First-principles data

We ran PET-MAD-S 1.6 (machine-learned potential) on zincblende cadmium selenide (110) (F-43m, #216) (4.3 Å film) and found that its γ_surf is 0.31 J/m^2.
When NiSnBr6 (R3, #146) is calculated with PBEsol, the magnetic moment is 0.25 μB per atom.
When neutral antisite indium on the phosphorus sublattice in InPS4 (I-4, #82) (30-atom cell, from the pure elements) is calculated with PBEsol, the formation energy is 2.43 eV.
When a neutral vacant hafnium site (site 3 of 3) in Hf5ZrN6 (P-6m2, #187) (48-atom cell, from the pure elements) is calculated with r2SCAN (remark: doubtful: it includes the strain energy of another functional's geometry), the formation energy is 3.97 eV.
When In2GaAlAs4 (010) (Cm, #8) (4.2 Å film) is calculated with PET-OMAD-S (machine-learned potential), the γ_surf is 0.53 J/m^2.
We ran PBE+U on the (100) surface of Mg3Zn2O5 (C2/m) (12.9 Å film) (remark: doubtful: it includes the strain energy of another functional's geometry) and found that its γ_surf is 2.55 J/m^2.
We ran LDA on wurtzite gallium arsenide (10-10) (13.7 Å film) and found that its calculated minimum vertical band gap is 0.831 eV. Experimentally, bulk GaAs (sphalerite, F-43m) has a band gap of 1.43 eV (at Γ).
When substitutional scandium on the niobium site in NbWS4 (P-6m2, #187) (25% Sc) is calculated with r2SCAN (remark: doubtful: the average over energy may be far from the value at the Fermi level itself, and can even change the other way), the electronic density of states near the Fermi level (within about 0.4 eV) is 0.231 states/eV per atom.
We ran LDA on Zr2Sc2InGa (P-6m2, #187) and found that its formation energy is -0.35 eV atom⁻¹.
When ZrTaC2 (R-3m, #166) is calculated with r2SCAN, the electronic density of states near the Fermi level (within about 0.4 eV) is 0.268 states/eV per atom.
When Cd2ZnTe3 (100) (I-4m2, #119) (6.8 Å film) is calculated with PBE, the mean nearest-neighbour (NN) spacing is 2.732 angstrom, the z_max − z_min of the slab's atomic positions is 5.026 angstrom and the minimum interatomic distance is 2.632 angstrom.
We ran r2SCAN on the (10-11) face of icosahedral boron arsenide (B6As) (9.7 Å film) and found that its CBM depth below vacuum is 5.29 eV.
We ran r2SCAN on a nanosheet of GeBi2Te4 (R-3m, #166) (2 layers) and found that its calculated minimum vertical band gap is 0.967 eV. When bulk GeBi2Te4 (R-3m) is measured, the band gap is 0.2 eV (0 K).
We ran revPBE on Fe3CoNi2 (P4/mmm, #123) and found that its electronic density of states near the Fermi level (within about 0.4 eV) is 0.943 states/eV per atom, its spin polarization near the Fermi level is -32.66 % and its maximum site-projected spin moment is 2.656 μB.
We ran PBEsol on the (110) face of cobalt (Co) (Fm-3m, #225) (7.4 Å film) and found that its γ_surf is 2.86 J/m^2. In the lab, Co (Fm-3m) shows a mean surface energy of 1.95 J/m² (solid-vapour, near melting point).
When RbInS2 (110) (I-42d, #122) (10.4 Å film) is calculated with HSE06@PBE, the CBM depth below vacuum is 2.77 eV.